DFT results

## amorphous Al2O3 between W(110) electrodes with 6.2 more O per nm², Al atom (bonded to 4 O at 1.75 to 1.88 Å and 1 H at 1.80 Å; bonded to the added H; 2.8 Å into the amorphous Al2O3 from the electrode's outer plane) at H on O's site (1.5 Å into the amorphous Al2O3 from the electrode's outer plane) in a stack
PBEsol ΔSCF on r²SCAN geometries results
remark: atoms' shifts narrowly missed their lab check; one small model of the interface; the stack has a lower, rebuilt form; includes a wider rearrangement of the stack; atoms move off their sites; the oxide's binding energies are probably too high
Al 2p BE (vs. EF, calibrated to one measured line): 74.74 eV

## amorphous Al2O3 between TaN(001) electrodes, Al atom (bonded to 6 O at 1.85 to 2.18 Å; 3.8 Å into the amorphous Al2O3 from the electrode's outer plane) in a stack
PBEsol ΔSCF on r²SCAN geometries results
remark: atoms' shifts narrowly missed their lab check; one small model of the interface; the stack has a lower, rebuilt form; the oxide's binding energies are probably too high
Al 2p BE (vs. EF, calibrated to one measured line): 75.80 eV

## HfO2/SiO2 on Si0.75Ge0.25(001) strained to Si, added Al atom (bonded to 1 O at 1.69 Å and 2 Ge at 2.36 to 2.38 Å; 0.7 Å into the Si0.75Ge0.25 from the Si0.75Ge0.25/SiO2 interface at the channel's lower face) at a Si dangling bond (backed by two Ge and one O) with Al in place of the Si (charge 0; 0.7 Å into the Si0.75Ge0.25 from the Si0.75Ge0.25/SiO2 interface at the channel's lower face) in a stack
HSE06 ΔSCF results
remark: atoms' shifts narrowly missed their lab check; one small model of the interface; the alloy is an ordered stand-in
aluminum 2p core-electron binding energy (ref. Si0.75Ge0.25 VBM, single-line experimental calibration): 73.39 eV

## a-Al2O3 between two Mo(110) contacts (6.2 extra O/nm²), Al atom (bonded to 5 O at 1.81 to 1.94 Å; bonded to the added O; 2.6 Å into the amorphous Al2O3 from the electrode's outer plane) at interstitial O (1.1 Å outside the electrode's outer plane) in a stack
PBEsol ΔSCF on r²SCAN geometries results
remark: atoms' shifts narrowly missed their lab check; one small model of the interface; the stack has a lower, rebuilt form; the oxide's binding energies are probably too high
Al 2p BE (vs. EF, calibrated to one measured line): 75.14 eV